Simulation summary

With HSE06, we obtain for a vacant Al site near the interface of SiO2 on both polar faces of Al0.25Ga0.75N (3.9-Å depth in Al0.25Ga0.75N relative to interface 2, (000-1) (N-polar) Al0.25Ga0.75N face adjoining SiO2, bonded to 4 N atoms) (remark: one site in one model; a metastable level; this method missed its lab check) a (0/-1) charge transition level above the VBM of Al0.25Ga0.75N of 1.72 eV, a depth of the (0/-1) level below the Al0.25Ga0.75N conduction band minimum of 1.99 eV, a 0/-1 CTL referenced to the VBM of amorphous SiO2 of 2.65 eV and an EC − Et (0/-1, a-SiO2) of 4.82 eV.